DFT (r2SCAN) predicts that WHfN3 [Cmcm, #63] has a net magnetic moment μ of 0.00 μB per atom.
DFT (r2SCAN) gives Li2PdBr4 [I4/m] a net magnetic moment μ of 0.00 μB per atom.
r2SCAN+D3 gives C2N4S2 [C2/m, #12] a net magnetic moment μ of 0.00 μB per atom.
r2SCAN+rVV10 gives NiFeO4H2 [P1, #1] a net magnetic moment μ of 0.00 μB per atom.
DFT (PBE) predicts that PtK2As2 [Cmmm, #65] has a net magnetic moment μ of 0.00 μB per atom.
DFT (r2SCAN) gives ZnKAs [P63/mmc, #194] a net magnetic moment μ of 0.00 μB per atom.
r2SCAN+U+rVV10 predicts that CrRa4O5 [Cmcm, #63] has a net magnetic moment μ of 0.00 μB per atom.
r2SCAN+rVV10 gives KAsTe2 [R-3m] a net magnetic moment μ of 0.00 μB per atom.
DFT (r2SCAN) gives CrBa2S4 [P21/m, #11] a net magnetic moment μ of 0.29 μB per atom.
DFT (PBE) predicts that Sm3Li2K4H10 [I4/mmm, #139] (remark: 4f moments left out) has a net magnetic moment μ of 0.00 μB per atom.
r2SCAN+rVV10 predicts that AlP [P-3m1, #164] has a net magnetic moment μ of 0.00 μB per atom.
r2SCAN+rVV10 predicts that NaSbBr6 [R-3, #148] has a net magnetic moment μ of 0.00 μB per atom.
r2SCAN+rVV10 gives K2GeTeO6 [P-31c] a net magnetic moment μ of 0.00 μB per atom.
DFT (PBE) gives Li3Sb [Pm-3n] a net magnetic moment μ of 0.00 μB per atom.
DFT (r2SCAN) predicts that Ag5Cs10F16 [I4/m, #87] (remark: the magnetic order is undecided) has a net magnetic moment μ of 0.03 μB per atom.
r2SCAN+U predicts that Ti3Fe3Mn2O12 [P1, #1] has a net magnetic moment μ of 0.00 μB per atom.
r2SCAN+U predicts that FeO2H [I41md, #109] has a net magnetic moment μ of 0.00 μB per atom.
DFT (r2SCAN) gives BeMnW [Cmcm, #63] a net magnetic moment μ of 0.00 μB per atom.
DFT (r2SCAN) gives Mg2C3 [C2/m] a net magnetic moment μ of 0.00 μB per atom.
DFT (r2SCAN) predicts that VTi2C3 [I4/mmm, #139] has a net magnetic moment μ of 0.00 μB per atom.
r2SCAN+rVV10 predicts that TiOF2 [P3121] has a net magnetic moment μ of 0.00 μB per atom.
DFT (PBE) predicts that AuLaTe [P63/mmc, #194] has a net magnetic moment μ of 0.00 μB per atom.
hybrid DFT (HSE06) gives GaBeCuSe3 [Cm, #8] a net magnetic moment μ of 0.00 μB per atom.
r2SCAN+U predicts that NaCoVSiO6 [C2] (remark: the magnetic order is undecided) has a net magnetic moment μ of 0.30 μB per atom.
DFT (r2SCAN) gives Be2TaHfB2 [P63/mmc, #194] a net magnetic moment μ of 0.00 μB per atom.
DFT (r2SCAN) predicts that Y2C2Te [C2/m, #12] has a net magnetic moment μ of 0.00 μB per atom.
hybrid DFT (HSE06) predicts that Be2ZnN2 [P42/nmc, #137] has a net magnetic moment μ of 0.00 μB per atom.
DFT (PBE) gives Pd2La [Fd-3m, #227] a net magnetic moment μ of 0.00 μB per atom.
DFT (r2SCAN) gives LuZnSn2 [P4/nmm] a net magnetic moment μ of 0.00 μB per atom.
r2SCAN+rVV10 gives CdHg2O2 [C2/m, #12] a net magnetic moment μ of 0.00 μB per atom.
DFT (r2SCAN) gives FeIn2O5H [P3m1, #156] a net magnetic moment μ of 0.00 μB per atom.
r2SCAN+D4 predicts that C4N5S3Cl3 [P21/m, #11] has a net magnetic moment μ of 0.00 μB per atom.